Computed values

BaMg2P2 (space group P-3m1) was studied in a search for surface states (r²SCAN+rVV10), where its semilocal-DFT surface bandgap equals 1.44 eV.
As measured, IrSb2 (P21/c) has a density of 10.98 g/cm³ (300 K). Within r²SCAN, IrSb₂ (space group P2₁/c) is found to have a calculated density of 10.78 g cm⁻³, an energy relative to competing phases of -76 meV atom⁻¹ and an atomisation energy per atom of 4.51 eV per atom.
Within r²SCAN+rVV10, Ti₃Nb₂Ge₃ (space group P6₃/mcm) is found to have a formation energy from the elements of -0.66 eV per atom.
Within r²SCAN+U, NaCo₃O₆ (space group C2) is found to have a K0 of 76 GPa.
Within r²SCAN+rVV10, Sc₆CoSb₂ (space group P6̄2m) is found to have a mean atomic volume of 21.7 Å^3/atom.
Np₂Ir₃Ge (space group P6₃/mmc) was studied in r²SCAN, where its shear modulus μ equals 81 GPa and its elastic modulus equals 210 GPa.
NdHoZr₂O₇ (space group Imma) was studied in r²SCAN, where its calculated density equals 6.77 g cm⁻³ and its energy relative to competing phases equals 37 meV atom⁻¹.
Within HSE06 with spin-orbit coupling where it matters, at 300 K, Sc₃GaO₆ (space group R3̄) is found to have an electron density-of-states effective mass (HSE06) of 5.39 m0.
Within r²SCAN, MgCdZn2O4 (space group I-42m) is found to have a mean atomic volume of 12.8 Å^3/atom.
Rb₂AgNbSe₄ (space group Fddd) was studied in G0W0 with spin-orbit coupling, where its computed VBM–CBM gap equals 3.15 eV.
ScHf2Sn (space group Cmcm) was studied in r²SCAN, where its K0 equals 102 GPa.
Within GGA-PBEsol, YbAu₃(001) surface (space group Pmmn) is found to have a work function of 4.59 eV.